Calculated properties

PBE gives the PtSeTe(11-20) surface in P3m1, No. 156 (film 5.9 angstroms in thickness) a specific surface energy of 0.7 J m-2.
PET-MAD-S 1.6 (machine-learned potential) predicts that the Ca<sub>2</sub>P(11-20) surface in R-3m, No. 166 (film 18.7 angstroms in thickness) has a specific surface energy of 0.8 J m-2.
PET-OMat-S (machine-learned potential) gives the TiCrP(10-10) surface in P-62m, No. 189 (film 22.2 angstroms in thickness) a specific surface energy of 2.4 J m-2.
PBEsol predicts that the (001) face of baddeleyite (ZrO<sub>2</sub>) (film 10.4 angstroms in thickness) has a specific surface energy of 1.5 J m-2. Experimentally, ZrO2 (monoclinic, P21/c) has a mean surface energy of 1.9 J/m² (surface enthalpy, derived from experimental data).
PET-MAD-S 1.6+D3(BJ) (machine-learned potential) predicts that the cotunnite-type CaF<sub>2</sub>(010) surface (film 3.6 angstroms in thickness) has a specific surface energy of 0.6 J m-2. Measurements on CaF2 (fluorite, Fm-3m) find a surface energy of 0.45 J/m² (controlled cleavage).
MACE-MPA-0 (machine-learned potential) gives the (100) surface of BaSrZrTiO6 in I-4 (11.4 Å film) a specific surface energy of 0.9 J m-2.
MACE-MPA-0 (machine-learned potential) predicts that the θ-Al<sub>2</sub>O<sub>3</sub>(100) surface in C2/m, No. 12 (film 22.9 angstroms in thickness) has a specific surface energy of 0.6 J m-2. In the lab, Al2O3 (phase not stated) shows a mean surface energy of 0.905 J/m² (face).
Buckingham (force field) predicts that the (110) surface of anatase TiO2 in I41/amd (5.4 Å film) has a specific surface energy of 2.2 J m-2. As measured, TiO2 (anatase, I41/amd) has a mean surface energy of 0.7 J/m².